HfSnGe2O8 in C2/m was studied in DFT (r2SCAN), where its hole effective mass (harmonic mean over directions) equals 1.513 m_0, its VRH shear modulus G equals 121.2 GPa, its modulus of elasticity (Hill average) equals 310.6 GPa, its Poisson's ratio from the Hill-averaged bulk and shear moduli equals 0.281 and its vL (polycrystal) equals 7.385 km/s. ZnHfO3 in R-3c was studied in DFT (r2SCAN), where its hole effective mass (harmonic mean over directions) equals 1.426 m_0.